Simulation summary

1. L12 Pt3In (space group Pm-3m), Ir substituting for Pt, 1 in 24: MS1 (remark: doubtful: it includes the strain energy of another functional's geometry) substitution energy E_sub 0.92 eV